DFT results

B2In3N4P (No. 119) by r²SCAN -> theoretical Eg 0.2 eV
CoNiCuAl2 intermetallic (No. 156), at 12 GPa by GGA-PBEsol -> mean atomic volume 12 Å³/atom